{"formula": "the reaction CoCp(CO)2* + H* → Co(CO)2* + CpH* on Si-terminated CoSi2(111)", "xc": "rev-vdW-DF2", "remark": "DFT didn't follow the whole path", "Co–C distance in the transition state, breaking bond [Å]": 2.07, "d(C–H) at the transition state for the incipient bond [Å]": 2.76, "magnitude of the imaginary vibrational wavenumber at the saddle point, slab kept rigid [cm^-1]": 45, "Bader charge on the adsorbate in the transition state (net) [e]": -1.55, "ΔZPE‡ (forward) [eV]": -0.10}
{"formula": "Co(CH3)Cl* + H* → CoCl* + CH4* on Co(0001)", "xc": "rev-vdW-DF2", "remark": "the saddle is only one stage's, and another may be higher; DFT didn't follow the whole path", "Co–C distance in the transition state, breaking bond [Å]": 2.00, "d(C–H) at the transition state for the incipient bond [Å]": 1.61, "magnitude of the imaginary vibrational wavenumber at the saddle point, slab kept rigid [cm^-1]": 775, "Bader charge on the adsorbate in the transition state (net) [e]": -0.35, "ΔZPE‡ (forward) [eV]": -0.01}
{"formula": "reaction Co(EtCp)* + H* → Co* + EtCpH* on Al/Co-terminated CoAl(110)", "case": "EtCpH: 1-ethylcyclopentadiene", "xc": "rev-vdW-DF2", "remark": "the saddle is only one stage's, and another may be higher; DFT didn't follow the whole path", "Co–C distance in the transition state, breaking bond [Å]": 2.60, "d(C–H) at the transition state for the incipient bond [Å]": 1.11, "magnitude of the imaginary vibrational wavenumber at the saddle point, slab kept rigid [cm^-1]": 89, "Bader charge on the adsorbate in the transition state (net) [e]": -1.22, "ΔZPE‡ (forward) [eV]": 0.06}
{"formula": "the reaction Co(CH2CHCH2)(CO)* → Co(CO)* + CH2CHCH2* on Co/Si-terminated CoSi(100) precovered with 12.8 Si per nm²", "case": "1.17 nm² cell", "xc": "rev-vdW-DF2", "remark": "the surface itself rearranges; the layer rearranges into a higher form than its reference, and a lower one may exist", "Co–C distance in the transition state, breaking bond [Å]": 3.06, "magnitude of the imaginary vibrational wavenumber at the saddle point, slab kept rigid [cm^-1]": 50, "Bader charge on the adsorbate in the transition state (net) [e]": -1.12, "ΔZPE‡ (forward) [eV]": -0.03}